Computed values

When substitutional K on the Ba site in Ba$_2$In$_2$O$_5$ (No. 12) (12.5% K-doped) is calculated with r2SCAN, the net spin moment of the cell is 1 μB and the largest spin moment on one atom is 0.589 μB.
When a (11$\bar{2}$0) slab of Ba$_2$Zn$_2$O$_2$SeTe (No. 156) (10.5 Å slab) is calculated with HSE06, the ionization energy is 4.63 eV.
We ran HSE06 on the (11-20) surface of CsPdO6I (P312) (7.7 Å film) and found that its calculated smallest direct gap is 1.931 eV.
We ran WC on a (100)-oriented film of ZrIn$_3$ (~11 Å thick, outermost In replaced by Pb) and found that its work function is 3.84 eV.